Simulation summary

formula	space group	functional	distance to the next valence band [eV]
Cs2B6H6	Fm-3m, cubic	DFT (r2SCAN)	0.00
Li7N2Br	Cmmm, orthorhombic	DFT (r2SCAN)	0.15
Rb2PbUO6	Fm-3m, cubic	DFT (r2SCAN)	0.00
K3Ca2PaSe6	C2/m, monoclinic	r2SCAN+rVV10	0.00
TlBeF3	Pnma	DFT (r2SCAN)	0.00
calcium molybdate	C2/m, monoclinic	DFT (r2SCAN)	0.00
CsAuP2S7	C2/c, monoclinic	r2SCAN+rVV10	0.00
zinc oxysulfate	Cmcm, orthorhombic	DFT (r2SCAN)	0.32
Ge2SiSe4	P21/c	r2SCAN+rVV10	0.23
SrAl2Sb2O7	R32, rhombohedral	DFT (r2SCAN)	0.66
lanthanum diphosphide	Cc, monoclinic	DFT (r2SCAN)	0.18
TlBaClF4	C2/m, monoclinic	DFT (r2SCAN)	0.15
La3Si2O7Cl3	P2_1, monoclinic	DFT (r2SCAN)	0.00
tetrachloromethane phase III	-	r2SCAN+rVV10	0.00
NaPb2LaCl8	P2/m, monoclinic	r2SCAN+rVV10	0.12
terbium(III) telluride	Fddd, orthorhombic	r2SCAN+rVV10	0.00
strontium orthogermanate	Ama2, orthorhombic	DFT (r2SCAN)	0.23
chalcopyrite AGSe	-	r2SCAN+rVV10	0.20
Na2Li2SeS	P4mm, tetragonal	DFT (r2SCAN)	0.00
Li2PbGeSe2S2	C2, monoclinic	DFT (r2SCAN)	0.24
LiMg2RuH7	P6_3/mmc, hexagonal	DFT (r2SCAN)	0.00
SrZnF4	Cmc2_1, orthorhombic	DFT (r2SCAN)	0.00
MgTiRhGa	F-43m, cubic	DFT (r2SCAN)	0.00
tetragonal PWO	-	DFT (r2SCAN)	0.20
Ba2ZnTe2F2	P-4m2, tetragonal	r2SCAN+rVV10	0.00
C7H4Ag2O6S	P-1, triclinic	r2SCAN+rVV10	0.12
KF4	P4/mbm, tetragonal	DFT (r2SCAN)	0.00
C11H14ClNO3S	P-1, triclinic	r2SCAN+rVV10	0.00
ZnTiTeO6	P-31c, trigonal	DFT (r2SCAN)	0.00
Rb3Pb2SnCl9	P-3m1, trigonal	r2SCAN+rVV10	2.66
Sr2Br3Cl	C2/m, monoclinic	r2SCAN+rVV10	0.06
C24H30Cl2N6Pd	P-1, triclinic	r2SCAN+rVV10	0.00